Compound & Space group & Case & Method & Remark & Result \\
\hline
monoclinic HfO2 & P21/c & Os on Hf's site, net spin 2 μB at charge +2 and 3 μB at charge +1 & DD-r2SCAN & a lower electronic state was found; the carrier changes its orbital on the way; the host also self-traps holes; from an extrapolated curve; such barriers missed their lab check, and real ones can be far lower & classical barrier for hole capture at charge state +1 (configuration-coordinate diagram) 0.00 eV \\
beta-Si3N4 & P63/m & Os on Si's site, net spin 2 μB at charge +2 and 1 μB at charge +1 & HISS & the spin is unsure; such barriers missed their lab check, and real ones can be far lower & classical barrier for hole capture at charge state +1 (configuration-coordinate diagram) 0.02 eV; Marcus barrier for hole capture in charge state +1 0.02 eV \\
wurtzite GaN & - & N antisite on the Ga site, spin state with total moment 0 μB for defect charge +2 and 1 μB for defect charge +1, metastable form of the defect at charge +1 & r2SCAN & such barriers missed their lab check, and real ones can be far lower & ΔEb for electron capture, q = +2 (classical, from potential energy curves along the configuration coordinate) 0.62 eV; Marcus activation energy for electron capture by the defect in charge state +2 0.51 eV; classical barrier for hole capture at charge state +1 (configuration-coordinate diagram) 0.02 eV; Marcus barrier for hole capture in charge state +1 0.03 eV \\
InGaZnO₄ & P2/m & Sn-for-In substitution complexed with a vacant O site, ordered cation arrangement, In site coordinated by 6 O (mean bond 2.19 Å), O site coordinated by 1 Ga + 3 In (mean bond 2.15 Å), magnetization 0 μB in the +3 charge state and 1 μB in the +2 charge state, metastable geometry in the +2 charge state & r2SCAN & one charge is never the lowest (negative U); the pair isn't bound at some charges; one vibration describes it poorly; such barriers missed their lab check, and real ones can be far lower & classical barrier for hole capture at charge state +2 (configuration-coordinate diagram) 0.12 eV \\
diamond cubic Si & Fd3̄m & Cu on a lattice site, net spin moment: 1 μB for charge 0, 0 μB for charge -1 & HISS & the spin is unsure; a lower electronic state was found; a real capture probably passes through an excited state; from an extrapolated curve; such barriers missed their lab check, and real ones can be far lower & ΔEb for electron capture, q = 0 (classical, from potential energy curves along the configuration coordinate) 0.03 eV \\
4H-SiC & P6₃mc & vanadium-for-Si substitution, quasi-cubic Si site, spin moment 1 μB in charge state 0 and 2 μB in charge state -1 & HSE06 & from an extrapolated curve; such barriers missed their lab check, and real ones can be far lower & classical barrier for hole capture at charge state -1 (configuration-coordinate diagram) 1.79 eV \\